Task: estimate the HSE result for Nb on Hf's site next to interstitial O in monoclinic HfO2 (P21/c) (charge -2, spin 1/2, about C1 symmetry, nucleus: Hf with 8 O at 2.07 to 2.53 Å, 3.37 Å from the atom with the most spin) (remark: hardly checked against measurements for such a metal; the isotropic part lacks core polarization).
Answer: ¹⁷⁷Hf HFC principal value A_ii (lowest in magnitude) 20.1 MHz, intermediate-magnitude principal value of the ¹⁷⁷Hf hyperfine tensor 21.2 MHz and ¹⁷⁷Hf A-tensor eigenvalue of largest magnitude 21.5 MHz